First-principles data

Crystal	Symmetry	System	Theory	Result
wurtzite Al₀.₇₅Sc₀.₂₅N carrying Si on the cation sublattice at 4.17% site occupancy and C on the anion sublattice at 4.17% site occupancy	-	σ = 0, single SQS configuration, Al₃₄Sc₁₂Si₂C₂N₄₆	r²SCAN+rVV10	average QTAIM atomic charge of Si 3.06 e
trimolybdenum silicide	Pm3̄n, no. 223	-	DFT (r2SCAN)	average Bader atomic charge, Si -0.62 e
monoclinic (P21/c) HfO2 with Si on 3.12% of the cation sites and Ce on 3.12% of the cation sites	-	stress-free, one quasi-random Hf30SiCeO64 cell	r²SCAN+rVV10	average QTAIM atomic charge of Si 3.28 e; average QTAIM atomic charge of Hf 2.72 e; average QTAIM atomic charge of Ce 2.41 e; average QTAIM atomic charge of O -1.36 e